ScGa4Al3N8 (space group Pm), neutral Al vacancy (site 3 of 3), 32-atom cell; GGA-PBEsol (remark: doubtful: the cell isn't fully relaxed); net spin magnetisation per cell: 3 μ_B; largest local spin magnetic moment μ_spin: 0.456 μ_B